- In$_{4}$Te$_{2}$SeS (space group R3m): PET-MAD-S 1.6+D3(BJ) (machine-learned potential) cell volume per atom 31 Å³ per atom
- CoAuIn$_{3}$ (space group P3m1): DFT (r2SCAN) cell volume per atom 20 Å³ per atom